First-principles data

## Cu3Nb [I4/mmm, No. 139]
DFT (LDA) results
B_0: 201 GPa

## Cu2MnSSe3Sn [Cm, No. 8]
MACE-MPA-0 (machine-learned potential) results
B_0: 53 GPa

## Ir3Ti4W [I4/mmm, No. 139]
DFT-PBEsol results
B_0: 240 GPa

## Ag2AuNi [R3m, No. 160]
EAM (force field) results
B_0: 121 GPa